* MgAl5 (C2/m, #12): PBE cell length a 5.034 angstrom, unit-cell edge length b 8.781 angstrom, length of lattice vector c 4.987 angstrom, calculated density 2.529 g/cm^3, average nearest-neighbor distance ⟨d_NN⟩ 2.881 angstrom, average distance between Mg and its 12 nearest neighbours 2.916 angstrom
* boron nitride, point defect Ge_B in a sheet, 1 in 16: LDA (remark: doubtful) VBM depth below vacuum 5.17 eV
* Zn2Cd2Se3Te (P3m1, #156): PBEsol cell length a 4.213 angstrom, length of lattice vector c 13.88 angstrom
* C1b MnPtSb, (110) face, 4.3 Å film: PET-OMat-S (machine-learned potential) surface formation energy 0.97 J m-2
* rock-salt ScP (Fm-3m), neutral O interstitial, 32-atom cell: PBE DOS near E_F (about ±0.4 eV) 0.143 states/eV per atom
* Sc2AlN3 (P-3m1, #164), (10-10) face, 10.8 Å film: PBEsol (remark: doubtful: it includes the strain energy of another functional's geometry) surface formation energy 3.14 J m-2
* Al3PAs2 (P3m1, #156): SevenNet-l3i5 (machine-learned potential) E_form -0.55 eV atom⁻¹
* HfTiC (Cmmm), (010) surface, 3.8 Å film: PBEsol work function Φ 3.82 eV